First-principles data

bare Nb(110), etch step SF6(g) → 5 F (each on 3 Nb) + SF (on 3 Nb) (SF6 breaking its S-F bond), 1.23 nm² cell; r2SCAN+rVV10; ΔE_ZPE for the barrier measured from the adsorbed state -0.06 eV; zero-point contribution to the energy of the transition state above the separated reactants -0.06 eV; ZPE correction to the adsorption energy before reaction -0.01 eV; ZPE(product) − ZPE(separated reactants) -0.21 eV
hydrogen-covered GaN(000-1), reaction In(CH3)3(g) + H* → In(CH3)2* + CH4(g) (exchange with a surface group; the molecule's C atom bonds to the surface group's H atom, and the rest of the molecule stays on the surface) at a surface N atom, 75% H coverage of the top-layer atoms, lateral cell area 1.05 nm²; r2SCAN+rVV10; ZPE(TS) − ZPE(adsorbed state) -0.15 eV; zero-point vibrational contribution to the energy of the activated complex, relative to the separated reactants -0.09 eV; ZPE correction to the adsorption energy of the unreacted adsorbed state 0.06 eV; difference in zero-point energy between the separated products and the separated reactants (products minus reactants) 0.00 eV
clean Ge(001)-(2×1) apart from the reaction site, reaction SiH2* → SiH* + H* (decomposition of an adsorbed fragment; the group's H moves to a surface Ge atom that is bonded to its site) bridging neighbouring atoms of two dimers in one row (Ge and Sn), cell cross-section 2.56 nm² parallel to the surface; r2SCAN+rVV10 (remark: the surface rearranged as it relaxed); zero point energy correction to the activation barrier from the path's start -0.06 eV
β-Si3N4(0001) (F: 6.0 nm⁻², NH: 6.0 nm⁻²), etch step (*N)2(*NH)SiF + H2O(g) → (*N)2SiF(OH)···*NH2 (H2O adding across the Si-N back bond (to *NH)), computational cell spanning 1.50 nm² in the surface plane; r2SCAN+rVV10; zero-point vibrational energy (ZPVE) correction to the barrier height from the adsorbed state -0.05 eV; zero-point energy difference, transition state minus isolated reactants 0.02 eV; zero-point energy correction to the adsorption energy prior to reaction 0.07 eV; ZPE(product) − ZPE(separated reactants) 0.17 eV
W(110) with 3.5 Cl per nm² on its terrace, etch step *WO2 + *Cl → WO2Cl(g) (the W is an adatom, and takes Cl from the terrace), 1.13 nm² cell; r2SCAN+rVV10; zero-point-energy contribution to the activation barrier -0.02 eV
(100)-(2×1) Si0.5Ge0.5 with one F on each dimer atom, etch step (*Ge)2(*SiF)GeF → the surface without it + GeF2(g) (GeF2 leaving, with its neighbour's F), simulation cell with a 1.22 nm² cross-section parallel to the surface; r2SCAN+rVV10 (remark: one random arrangement of the alloy); zero-point-energy contribution to the activation barrier -0.08 eV
α-cristobalite SiO2(101) surface with a single-silanol density of 4.9 nm⁻², reaction O-SiH(NMe2)2* + H2O + H2O → O-SiH(NMe2)(OH)* + HNMe2 + H2O (co-reactant's ligand exchange; following O-H* + SiH(NMe2)3 → O-SiH(NMe2)2* + HNMe2; the grafted Si is bonded to one O of the surface), cell cross-section 1.63 nm² parallel to the surface; r2SCAN+rVV10; ZPE(TS) − ZPE(adsorbed state) 0.07 eV; zero-point vibrational contribution to the energy of the activated complex, relative to the separated reactants 0.28 eV; zero-point correction to the co-adsorption energy of both molecules before reaction 0.21 eV; difference in zero-point energy between the separated products and the separated reactants (products minus reactants) 0.08 eV
Cu (100) surface, no adsorbates, etch step HF(g) → F (on 2 Cu) + H (on 2 Cu) (HF breaking its H-F bond), simulation cell with a 1.01 nm² cross-section parallel to the surface; r2SCAN+rVV10; ΔE_ZPE for the barrier measured from the adsorbed state -0.15 eV; zero-point contribution to the energy of the transition state above the separated reactants -0.14 eV; ZPE correction to the adsorption energy before reaction 0.01 eV; ZPE(product) − ZPE(separated reactants) -0.04 eV
bare GaAs (001) face with the α variant of the centered 4×4 reconstruction, reaction AsH3(g) → AsH2* + H* (dissociative adsorption; AsH2 goes to the Ga atom and H to the As atom) at the two atoms of one dimer (bare Ga and bare As), site: central dimer of a block, cell area: 1.28 nm²; r2SCAN+rVV10; ZPE(TS) − ZPE(adsorbed state) -0.10 eV; zero-point vibrational contribution to the energy of the activated complex, relative to the separated reactants -0.05 eV; ZPE correction to the adsorption energy of the unreacted adsorbed state 0.06 eV; ZPE contribution to the overall reaction energy, from the separated reactants to the product 0.04 eV
bare monoclinic HfO2(-111), reaction Hf(NMe2)4 → Hf(NMe2)3* + NMe2* (dissociative adsorption), 1.31 nm² cell; r2SCAN+rVV10 (remark: other bonds change too; the saddle covers only a later part of the step); ZPE(TS) − ZPE(adsorbed state) -0.03 eV; zero-point vibrational contribution to the energy of the activated complex, relative to the separated reactants -0.04 eV
bare rutile SnO2(110), ligand transfer O* + Hhfac → O-H* + hfac*, which hands hfac to a top Sn atom (originally bonded to 5 O), 1.29 nm² cell; r2SCAN+rVV10 (remark: sensitive to the slab's thickness); ΔE_ZPE for the barrier measured from the adsorbed state -0.05 eV; zero-point contribution to the energy of the transition state above the separated reactants -0.04 eV; ZPE correction to the adsorption energy before reaction 0.01 eV; ZPE(product) − ZPE(separated reactants) 0.00 eV
otherwise H-covered Al0.25Ga0.75N(0001), reaction NH2* + H* → NH3(g) (recombinative desorption) at two neighbouring top atoms (Ga-NH2 and Ga-H), H on three top atoms in four, 1.04 nm² cell; r2SCAN+rVV10 (remark: one random arrangement of the alloy; the surface rearranged as it relaxed); ZPE contribution to the activation energy -0.09 eV; ZPE(separated products) − ZPE(initial state) -0.04 eV
hydroxylated α-Al2O3 substrate, (0001) face, bridging OH site density 15.3 nm⁻², reaction O-H* + O-Co(C5H5)* → (O)2Co* + CpH (later ligand exchange; following O-H* + CoCp2 → O-Co(C5H5)* + CpH; the grafted Co is bonded to one O and two OH of the surface), cell cross-section 1.37 nm² parallel to the surface; r2SCAN+rVV10 (remark: the reference surface isn't in its lowest form; the surface rearranged as it relaxed); zero point energy correction to the activation barrier from the path's start -0.14 eV
H-passivated Si(100)-(2×1), each dimer atom bonded to one H, reaction Si-H* + HfCl4 → Si-Cl* + HfHCl3 (ligand's swap with surface hydrogen), cell cross-section 1.18 nm² parallel to the surface; r2SCAN+rVV10; ZPE(TS) − ZPE(adsorbed state) -0.02 eV; zero-point vibrational contribution to the energy of the activated complex, relative to the separated reactants -0.01 eV; ZPE correction to the adsorption energy of the unreacted adsorbed state 0.01 eV; difference in zero-point energy between the separated products and the separated reactants (products minus reactants) -0.03 eV
Ru(0001), with a quarter layer of O in hcp hollows (2×2), reaction H2O → OH* + H* (dissociative adsorption), 1.01 nm² cell; r2SCAN+rVV10; ZPE(TS) − ZPE(adsorbed state) -0.11 eV; zero-point vibrational contribution to the energy of the activated complex, relative to the separated reactants -0.01 eV; ZPE correction to the adsorption energy of the unreacted adsorbed state 0.10 eV; ZPE contribution to the overall reaction energy, from the separated reactants to the product 0.03 eV
clean AlAs(110) surface, reaction Be (adatom) + Al (top layer) → Be (top layer) + Al (adatom) (an adatom's exchange into the top layer), cell cross-section 1.36 nm² parallel to the surface; r2SCAN+rVV10; ZPE contribution to the activation energy -0.01 eV; difference in zero-point energy between products and reactants (products minus reactants) -0.01 eV